Simulation summary

LDA predicts that a neutral Pd-on-Y antisite in Y-Pd-Al compound Y3PdAl5 in P31m, #157 (27-site supercell) has an electronic density of states near the Fermi level (within about 0.4 eV) of 0.475 states/eV per atom. PBEsol gives a (110)-oriented surface of Mg-V-Rh compound Mg3VRh4 in P4/mmm, #123 (4.3 Å slab) an electron work function of 3.90 eV. PBEsol predicts that CdCoC2O6 in R-3, #148 has a unit cell dimension a of 4.779 Å and a lattice parameter c of 15.44 Å. AM05 gives neutral B in an interstitial position in Rh-Pd compound RhPd7 in Fm-3m, #225 (Rh-rich environment, 32 atoms per supercell) (remark: doubtful: it includes the strain energy of another functional's geometry) a defect formation energy of -1.29 eV. PBEsol gives the Zn-W-Cu compound ZnW2Cu12 in C2/m, #12 an electronic density of states near the Fermi level (within about 0.4 eV) of 0.424 states/eV per atom and an alloy formation enthalpy from the R-3m parent compounds WCu4 and ZnCu4 of 8.221 meV atom⁻¹. PET-MAD-S 1.6 (machine-learned potential) gives ordered Zr0.625Ti0.375Se in Cm, #8 a mean atomic volume of 19.6 A^3/atom. MACE-MPA-0 (machine-learned potential) predicts that a (110)-oriented surface of V-Cr-Mn compound V4CrMn in P4/mmm, #123 (4.1 Å slab) has a surface formation energy of 2.56 J m⁻². PBEsol gives copper zinc germanide (Cu4ZnGe) in P-1, #2 an electronic density of states near the Fermi level (within about 0.4 eV) of 0.274 states/eV per atom. LDA predicts that an Au atom occupying a Cu lattice site in Ta-Co-Cu compound TaCo4Cu in F-43m, #216 (1 of 4 replaced) has an electronic density of states near the Fermi level (within about 0.4 eV) of 1.381 states/eV per atom, a DOS spin polarization near EF of -40.61 %, a cell spin magnetic moment of 10.07 Bohr magnetons and a maximum site-projected spin moment of 0.703 Bohr magnetons. LDA gives ruthenium osmium phosphide (Ru2OsP12) in P1, #1 a calculated band gap of 1.08 eV. HSE06 predicts that a (010)-oriented surface of barium gallium tin arsenide (Ba2GaSnAs) in P21/m, #11 (9.2 Å slab) has a CBM depth below vacuum of 2.98 eV. r2SCAN predicts that CuAgTlAlS4 in I-4, #82 has a c33 of 80.85 GPa, a c44 of 30.75 GPa, an alloy formation enthalpy from the I-4 parent compounds Ag2TlAlS4 and Cu2TlAlS4 of -4.473 meV atom⁻¹, a Poisson's ratio (Hill) of 0.351, a speed of sound (longitudinal, polycrystalline) of 4.359 km/s and a transverse sound velocity vt of the polycrystalline aggregate of 2.088 km/s. PBEsol predicts that a P atom occupying a Te lattice site (next to 2 Cd and 2 Zn) in Cd3ZnS2Te2 in Pmm2, #25 (1 of 8 replaced) has a substitution energy of 1.10 eV. r²SCAN+rVV10 predicts that the (11-20) surface of SrNiSi2 in R3m (9.7 Å film) has a calculated band gap of 0.00 eV. PBEsol predicts that calcium magnesium molybdenum oxide (Ca3MgMo4O16) in C2, #5 (remark: doubtful) has a CBM effective mass of 8.19 mₑ. r2SCAN gives Ti8Ru6CuAg in Fmm2 a mean bond length at the Ag site for 8-fold coordination of 2.708 Å. HSE06 gives a (010)-oriented surface of ordered In0.25Al0.75Sb in Cm, #8 (4.4 Å slab) a calculated direct band gap of 2.091 eV. WC gives iridium an electronic density of states near the Fermi level (within about 0.4 eV) of 0.934 states/eV per atom. HSE06 gives an In atom occupying a Mg lattice site in magnesium cyanamide in P63/mmc, #194 (1 of 18 replaced) (remark: doubtful: it includes the strain energy of another functional's geometry) a substitution energy of 4.65 eV. HSE06 predicts that a neutral Sn-on-Se antisite (next to 6 Pb) in Pb3SnSe2Te2 in R3m (32-atom cell) has a calculated maximum gap around the Fermi energy of 0.246 eV and a calculated E_LUMO − E_HOMO of 0.000 eV. r²SCAN+D3(BJ) gives a (110)-oriented surface of Mg-Zr-Zn compound MgZrZn2 in Fm-3m, #225 (11.5 Å slab) an electron work function of 4.38 eV. r²SCAN+D4 predicts that a Hg atom occupying a Cd lattice site in cesium cadmium bismuth bromide (CsCdBiBr6) in P312, #149 (1 of 6 replaced) has a calculated maximum gap around the Fermi energy of 3.111 eV and a calculated E_LUMO − E_HOMO of 3.111 eV. r²SCAN+SOC gives the (001) surface of YIr4Ga6 in I-42m (4.6 Å film) (remark: doubtful: it includes the strain energy of another functional's geometry) a surface formation energy of 1.75 J m⁻². r2SCAN gives a (10-10)-oriented surface of Ba2Pd6SiAs in R-3m, #166 (7.7 Å slab) a CBM depth below vacuum of 3.38 eV.